Task: estimate the ωB97M-V//r2SCAN+rVV10 result for 1-dimethylamino-2-methyl-2-propanol adsorbed on hydroxylated α-Al2O3(0001), with 15.3 bridging OH per nm² (coverage 0.73 per nm², intact) (remark: not checked against measurements).
Answer: adsorption energy (negative if bound) -1.13 eV

Q: What does HSE06 ΔSCF give for a Zr atom (bonded to 7 O at 2.04 to 2.36 Å; 0.3 Å into the amorphous Hf0.5Zr0.5O2 from the interface) in a stack of amorphous Hf0.5Zr0.5O2 on amorphous SiO2 (remark: atoms' shifts narrowly missed their lab check; one small model of the interface)?
A: The core-level Zr 3d binding-energy shift (relative to the mean line inside the amorphous Hf0.5Zr0.5O2) is 0.85 eV.

Task: estimate the GGA-PBEsol result for the band of the Mo-O stretch of O bonded to Mo and Ru (one mode per cell) at the reacting site after the step MoOCl4 → MoOCl3* + Cl* on bare Ru(0001) (1.0 nm² cell) (remark: the product may have lower forms).
Answer: mean length of the stretching bonds 1.784 Å

Task: estimate the harmonic transition-state theory on r2SCAN+rVV10//rev-vdW-DF2 result for MoO(OH)F2* → MoOF2* + OH* on Mo(110) (remark: the same calculation in rev-vdW-DF2 missed its lab check on barriers; the saddle has no imaginary mode on a rigid slab).
Answer: log10 of the forward rate constant in s⁻¹ (200 °C) 9.9, log10 of the forward rate constant in s⁻¹ (300 °C) 10.5, log10 of the forward rate constant in s⁻¹ (400 °C) 11.0 and log10 of the backward rate constant in s⁻¹ (300 °C, per site at unit coverages) 6.9

Q: What does r²SCAN give for an O atom (bonded to 2 In and 1 Zn; 3.17 Å from the defect) at interstitial H (charge +1; as a hydroxyl; nearest metals Zn at 2.5 Å, In at 2.6 Å, Ga at 2.9 Å, Zn at 2.9 Å and Zn at 3.1 Å) in melt-quenched amorphous InGaZnO4 (quench rate 3 K/ps) (remark: such values missed their lab check; a learned potential made the glass; includes a lasting rearrangement of the glass)?
A: The quadrupole coupling C_Q of ¹⁷O is 4.71 MHz and the field-gradient asymmetry η is 0.26.

Q: What does r2SCAN+rVV10 give for BH3 on 2×1-reconstructed Si0.5Ge0.5(100) with both atoms of each dimer capped by one H (coverage 0.82 per nm², intact) (remark: not checked against measurements; one random arrangement of the alloy)?
A: The adsorption energy (against half a free B2H6 molecule) is 0.19 eV.

Task: estimate the ωB97X-D3(BJ) result for gaseous ZrO(OH)2⁺ (doublet, cation of: dihydroxooxozirconium).
Answer: zero-point energy 0.765 eV, lowest harmonic wavenumber 117 cm-1 and highest harmonic wavenumber 3890 cm-1

Q: What does r2SCAN ΔSCF give for an O atom (neighbours Ga at 1.84 Å (which has 4 O), Zn at 1.92 Å (4 O), In at 2.17 Å (6 O), In at 2.59 Å (5 O); 2.63 Å from the defect) at an O vacancy (charge 0; the missing O was bonded to 2 In and 1 Ga; nearest metals In at 1.6 Å, In at 1.8 Å, In at 2.7 Å, Ga at 2.8 Å and Ga at 3.4 Å) in amorphous In-Ga-Zn-O (In:Ga:Zn = 2:1:1) (remark: not checked against measurements; a learned potential made the glass)?
A: The core-level O 1s binding-energy shift (relative to its element's mean in the defect-free film) is 0.47 eV.

Task: estimate the rev-vdW-DF2 result for the overall reaction IrH(PF3)4(g) + (1/4)CH3CH2OH(g) → Ir(s) + 4PF3(g) + (1/2)CH4(g) + (1/4)H2O(g) (remark: this method missed its lab check, putting depositions too far uphill).
Answer: electronic reaction energy 1.58 eV, reaction free energy with each gas at 1 bar (200 °C) -1.27 eV, reaction free energy with each gas at 1 bar (300 °C) -1.81 eV and reaction free energy with each gas at 1 bar (400 °C) -2.35 eV

Q: What does TASK give for O interstitial near the interfaces of HfO2 on SiO2 on Si(001) (0.6 Å into the Si from interface 1, the upper (001) face of Si against SiO2, bonded to 2 Si at charge 0, bonded to 2 Si at charge -2) (remark: one site in one model; one charge is only metastable; not converged with the cell's size; the same calculation in HSE06 missed its lab check)?
A: The transition level above valence band of Si (0/-1) is 4.53 eV and the transition level above valence band of Si (0/-2) is 2.46 eV.

Task: estimate the r2SCAN+rVV10 result for a gain peak (mostly the scissor of NH2 bonded to Si) in the infrared difference spectrum (after less before, reacting groups only, field normal to the surface, 20 cm-1 line width) of the step N-H* + Hf(NMe2)4 → N-Hf(NMe2)3* + HNMe2 on β-Si3N4(0001) with 6.0 NH2 and 6.0 NH per nm² (1.5 nm² cell) (remark: not checked against measurements; the product may have lower forms).
Answer: infrared intensity gained (per cell, as that of one line of the same height) 25 km/mol

Q: What does HSE06-D3(BJ)//r2SCAN+rVV10 give for the reaction O-H* + Hf(NMe2)4 → O-Hf(NMe2)3* + HNMe2 (Hf(NMe2)4 = tetrakis(dimethylamido)hafnium) at a full inhibitor layer of dichlorodimethylsilane (bound by SiMe2Cl2 + H* → SiC2H6Cl* + HCl; 2.8 per nm²), less one molecule per cell, on OH-terminated amorphous SiO2 (4.1 OH nm⁻²) (1.45 nm² cell) (remark: not checked against measurements; from a constrained structure, not a true saddle; one patch of a glass that a learned potential made; the slab has a lower form)?
A: The transition-state energy (relative to the separated reactants) is -0.67 eV and the activation barrier (from the adsorbed state) is 0.24 eV.

Q: What does HSE give for near-interface Ge_Zn plus H in an a-Al2O3/a-InGaZn4O7 stack (2.3 Å into the amorphous InGaZn4O7 from interface 1) (remark: one site in one model; one charge is only metastable; the glass itself may hold the carrier; includes a wider rearrangement of the stack; its depth differs with its charge; this method missed its lab check)?
A: The transition level above valence band of amorphous InGaZn4O7 (+3/+2) is 3.05 eV.

Q: What does r2SCAN+rVV10 give for molybdenum cluster (n = 6) on a bare RuO2(110) substrate (unreacted with the surface) (remark: this method missed its lab check; a larger cell may hold a lower, longer shape; rests on an intact structure that is metastable against reacting with the surface; the slab's magnetism may be an artefact; the flat form may be barely stable, or a saddle; the heaped form may be barely stable, or a saddle; the flat form isn't level)?
A: The energy of the heaped or upright form less the flat-lying form is -0.09 eV.

Q: What does PBEsol ΔSCF on r2SCAN+rVV10 geometries give for an Al atom (bonded to 3 Cl, and to Cl of the surface) of intact adsorbed AlCl3 on Si(100)-(2×1), with one Cl on each dimer atom (coverage 0.85 per nm²) (remark: not checked against measurements)?
A: The core-level Al 2p3/2 binding-energy shift (relative to Al bonded to 3 Cl in gaseous AlCl3) is -2.31 eV.

Task: estimate the HSE result for MnP-type NiSi (Pnma) (remark: not checked against measurements).
Answer: Fermi surface area summed over both spins 24.4 Å⁻², mean Fermi velocity 9.54 ×10⁵ m/s and density of states at the Fermi level 0.195 states/(eV atom)

Q: What does rev-vdW-DF2 give for Ti(CH3)(NH2)Cl3* → Ti(CH3)(NH)Cl3* + H* on N/Ti-terminated TiN(100) (remark: this method puts whole depositions too far uphill)?
A: The reaction energy (each species adsorbed separately) is 0.93 eV.

Task: estimate the ωB97X-D3(BJ) result for gaseous TiCpCl3⁻ (doublet, anion of: trichloro(cyclopentadienyl)titanium).
Answer: Hirshfeld charge on the Ti atom 0.25 e, Hirshfeld charge on the cyclopentadienyl ligand -0.22 e, Hirshfeld charge on each Cl atom -0.34 e, Hirshfeld spin population on the Ti atom 0.86, Hirshfeld spin population on the cyclopentadienyl ligand 0.04 and Hirshfeld spin population on each Cl atom 0.03

Task: estimate the r2SCAN on r2SCAN+rVV10 geometries result for a Zn atom (in C2H5Zn; bonded to C, and to 3 Rh of the surface) of the adsorbed product of the step ZnEt2 → ZnEt* + Et* on clean Rh(111) surface (coverage 1.01 per nm²) (remark: the product may have lower forms).
Answer: Bader charge of Zn (ground state) 0.56 e, Bader charge of Zn (with the core hole, counting its charge) 0.89 e and adsorbate's gain of Bader electrons with the core hole (which overstates the charge transfer) 0.73

Q: What does HSE give for interstitial Fe in wurtzite GaN (P63mc) (remark: a lower state may be missing; a further charge may be stable; this method missed its lab check)?
A: The lowest stable charge is 0.00 e.

Task: estimate the transition-state theory on r2SCAN+rVV10 result for the reaction Si-O + NH3 → Si-NH2 + H-O of one molecule with one Si-O bond in porous organosilicate glass (SiCOH) with a CH3:Si ratio of 2:3 (Si27C18O45H54 model) (at one 1.63 Å bond picked as typical, with the attacked Si bonded to 4 O, and the leaving O to 2 Si at an angle of 137° to the bond) (remark: not checked against measurements; the glass is a bond-switching model; rough, as the saddle's unstable mode wasn't resolved; no tunnelling or back reaction).
Answer: log10 of the prefactor in s⁻¹ (including the zero-point term, 900 °C) 12.0

Task: estimate the PBEsol ΔSCF on r2SCAN+rVV10 geometries result for a C atom (in C6H17HfN2O; bonded to 3 H and N; one of 2 alike) of the adsorbed product of the step O-Hf(NEtMe)3* + H2O → O-Hf(NEtMe)2(OH)* + HNEtMe (earlier: Hf(NEtMe)4 binds at O-H and loses NEtMe as HNEtMe) on hydroxylated (-111) face of monoclinic-phase HfO2 bearing 2.3 terminal and 2.3 bridging OH groups per square nanometer (coverage 0.76 per nm²) (remark: its lab check passed, but had no case like this; the product may have lower forms).
Answer: core-level C 1s binding energy (from the vacuum level of the adsorbate-free surface, calibrated to one measured line) 290.71 eV

Q: What does r2SCAN+rVV10 give for a free-standing (100) film of 7 cation layers cut from antipolar orthorhombic (Pbca) ZrO2 (indexed on a 10.1 × 5.3 × 5.1 Å cell, bare) (remark: not checked against measurements)?
A: The effective coordination number in cation layer 7 (counted from the face with the higher vacuum level) is 5.4.

Task: estimate the rev-vdW-DF2 result for Mg_B in free-standing monolayer h-BN (remark: the conduction band edge is a weakly bound state; such values missed their lab check).
Answer: transition level below conduction band (+1/0) 4.74 eV and transition level below conduction band (0/-1) 2.92 eV